Task: estimate the the Bethe-Salpeter equation for an X-ray absorption spectrum (on r2SCAN's bands) result for KZnBe3F9 [P-6c2].
Answer: cross-section at the first peak of the Be K edge by the Bethe-Salpeter equation 9.50 Mb

Q: What does the Bethe-Salpeter equation for an X-ray absorption spectrum (on r2SCAN's bands) give for BeSiAsP [No. 9]?
A: The cross-section at the first peak of the Be K edge by the Bethe-Salpeter equation is 4.80 Mb.